We ran DFT-LDA on rhombohedral CdMnSeTe (R3m) (+1% uniaxial strain along [0001]) (remark: not the ground state; doubtful: the gap is so narrow that the bands may be inverted) and found that its directional harmonic mean hole mass ⟨1/mh*⟩⁻¹ is 0.132 m_e.

When orthorhombic Sr2BiTaO6 (Pmm2) (on the lattice of Ca2BiTaO6) is calculated with rVV10 (remark: doubtful), the directional harmonic mean hole mass ⟨1/mh*⟩⁻¹ is 1.144 m_e.

When monoclinic ordered PbS0.125Se0.625Te0.25 (Pm) is calculated with rev-vdW-DF2 (remark: doubtful: the gap is so narrow that the bands may be inverted), the directional harmonic mean hole mass ⟨1/mh*⟩⁻¹ is 0.201 m_e.

When tetragonal ordered Al0.75In0.25N (I4/mmm) (+2.4% uniaxial strain along [001], other dimensions held) is calculated with DFT (r2SCAN) (remark: doubtful), the directional harmonic mean hole mass ⟨1/mh*⟩⁻¹ is 0.466 m_e.

We ran DFT (PBEsol) on normal spinel magnesium gallate (-1% biaxial strain in the (001) plane) (remark: doubtful) and found that its directional harmonic mean hole mass ⟨1/mh*⟩⁻¹ is 1.413 m_e.

We ran DFT (PBEsol) on natroxalate (NaCO2) (+1% uniaxial strain along [010]) (remark: doubtful) and found that its directional harmonic mean hole mass ⟨1/mh*⟩⁻¹ is 5.646 m_e.

When monoclinic ordered Y3Sc0.5Ga0.5N4 (P2/m) (+2.4% biaxial strain in the (001) plane, other dimensions held) is calculated with DFT (PBEsol) (remark: doubtful: the gap is so narrow that the bands may be inverted), the directional harmonic mean hole mass ⟨1/mh*⟩⁻¹ is 0.374 m_e.

When monoclinic ScCu2AlO4 (C2/m) (+0.5% biaxial strain in the (001) plane) is calculated with DFT (PBEsol) (remark: doubtful), the directional harmonic mean hole mass ⟨1/mh*⟩⁻¹ is 5.186 m_e.

We ran LAK on monoclinic ordered GaP0.375As0.625 (P2) and found that its directional harmonic mean hole mass ⟨1/mh*⟩⁻¹ is 0.198 m_e.

We ran DFT (PBEsol) on InB2P3 (R3) and found that its directional harmonic mean hole mass ⟨1/mh*⟩⁻¹ is 0.339 m_e.

We ran DFT (r2SCAN) on monoclinic GdGaAl2O6 (Cm) and found that its directional harmonic mean hole mass ⟨1/mh*⟩⁻¹ is 1.899 m_e and its maximum local spin moment is 6.755 μ_B.

When tetragonal SnPbO2 (P4/nmm) is calculated with DFT-LDA, the directional harmonic mean hole mass ⟨1/mh*⟩⁻¹ is 2.587 m_e.

We ran AM05 on rhombohedral ordered Hf0.5Zr0.5O2 (R-3m) (at 6 GPa) and found that its directional harmonic mean hole mass ⟨1/mh*⟩⁻¹ is 0.703 m_e.

When trigonal ordered CuIn0.5Al0.5Se2 (P-3m1) (+2.25% uniaxial strain along [11-20]) is calculated with DFT (PBE), the directional harmonic mean hole mass ⟨1/mh*⟩⁻¹ is 0.652 m_e, the strain energy is 1.723 meV/atom and the uniaxial stress (+ tensile, − compressive) is 1.011 GPa.

When orthorhombic LaBi2AlO6 (Pmn21) is calculated with DFT (r2SCAN) (remark: doubtful), the directional harmonic mean hole mass ⟨1/mh*⟩⁻¹ is 1.478 m_e.

When rhombohedral Sr2LaRuO6 (R-3) is calculated with DFT (PBE), the directional harmonic mean hole mass ⟨1/mh*⟩⁻¹ is 3.701 m_e and the maximum local spin moment is 1.563 μ_B.